Calculated properties

a Si vacancy near the interface of Si3N4 on Si(001), 1.2 Å into the Si from interface 1
functional: HSE06 hybrid DFT
remark: one site in one model; shallow levels aren't counted; includes a wider rearrangement of the stack; the carrier is trapped on other atoms nearby; its rebonding leaves an atom further out short of a bond
stable charge with the Fermi level at the VBM of Si: 0.00 e
stable charge with the Fermi level at the CBM of Si: -2 e

interstitial H near the HfSiO₄/Si(001) interface, 6.8 Å into the amorphous HfSiO4 from interface 1, the upper (001) face of Si against HfSiO4, bonded to 1 O at charge +1, bonded to 1 Hf at charge -1
functional: TASK
remark: one site in one model; shallow levels aren't counted
stable charge with the Fermi level at the VBM of Si: 1 e
stable charge with the Fermi level at the CBM of Si: -1 e